a 3-atom Mg cluster on bare InP(110), lowest heaped or upright form
functional: r2SCAN+rVV10
remark: may include a change of the surface itself
shortest Mg-Mg distance within the cluster: 3.10 Å
shortest distance to a surface P atom: 2.50 Å
net Bader charge on the cluster: 3.94 e
net Hirshfeld spin moment on the cluster: 0.6 μB
adhesion energy against the free cluster frozen in this shape (positive if bound): 3.55 eV